Computed values

GGA-PBEsol run on TiIrGa5 in P4/mmm finished: mean density of states in a window of roughly ±0.2 eV centred on EF = 0.475 states/eV per atom